Calculated properties

compound, space group, case, theory, remark, result
monoclinic Bi3Sn2Au, "Cc, monoclinic", -, r²SCAN+rVV10, -, mean atomic volume 36.5 Å³/atom
Sc2BiO2, I4/mmm, -, SevenNet-0 (machine-learned potential), -, ΔE_f -2.54 eV per atom
Zr6Cr3CuIr2, Cmmm, -, r²SCAN+rVV10, -, total magnetic moment per atom 0.33 Bohr magnetons per atom
CeAu2Al, Fm-3m, -, GGA-PBEsol, -, ΔE_f -0.58 eV per atom
Ca2Co2Ge2C, C2/m, -, PET-OMat-S (machine-learned potential), -, K_0 74 GPa
NbRu4Al3, Pmmm, -, MS1, -, density of electronic states g(E) within roughly 0.2 eV on either side of the Fermi level 0.499 states/eV per atom
triclinic InAlAg2SeS3, "P1, triclinic", -, SevenNet-0+D3(BJ) (machine-learned potential), -, G_H 13.50 GPa; VRH Young's modulus 37.53 GPa; highest Γ-point phonon frequency of the simulation cell 405.8 cm^-1; mixing energy relative to Ag2In2SeS3 and Ag2Al2SeS3 in the C2 structure 3.504 meV/atom; polycrystalline Poisson's ratio ν (Hill average) 0.390; polycrystalline longitudinal elastic wave velocity v_l 3.979 km/s
orthorhombic Ti2PbO5, "Pmmn, orthorhombic", under 6 GPa, GW (G0W0@PBE), -, computed minimum direct band gap 3.804 eV
hexagonal SnAgHf, "P63mc, hexagonal", -, GGA-PBEsol, -, "elastic tensor component C33 149.1 GPa; elastic tensor component C44 52.71 GPa; direction-averaged Drude plasma frequency 3.193 eV; bare in-plane plasma frequency ω_p,ab 2.195 eV; ρ_0λ averaged over transport directions 26.03 10⁻¹⁶ Ω m²; in-plane ρλ product 51.88 10⁻¹⁶ Ω m²"
Ca2AuSi, Fm-3m, -, vdW-DF-cx, -, density of electronic states g(E) within roughly 0.2 eV on either side of the Fermi level 0.506 states/eV per atom; mean Fermi velocity ⟨v_F⟩ 5.930 10⁵ m/s
hexagonal AgPd, "P-6m2, hexagonal", -, HSE, doubtful: it includes the strain energy of another functional's geometry, ΔE_f -0.12 eV per atom
tetragonal Hg2GeSiBi4, "I-4, tetragonal", -, MACE-MPA-0 (machine-learned potential), -, mean atomic volume 36.2 Å³/atom
monoclinic Y4CSeS2, "P2/m, monoclinic", -, r²SCAN, -, intrinsic resistivity at 300 K 36.2 μΩ-cm
tetragonal Ag2Cs3I, "P4/mmm, tetragonal", -, SevenNet-l3i5 (machine-learned potential), -, lowest ω_opt(Γ) (< 0 if imaginary) 14.27 cm^-1
trigonal ScY3C2Te2, "P3m1, trigonal", -, WC, -, density of electronic states g(E) within roughly 0.2 eV on either side of the Fermi level 0.191 states/eV per atom
Cd2HgSeTe2, Imm2, -, PET-OMAD-S (machine-learned potential), -, K_0 43 GPa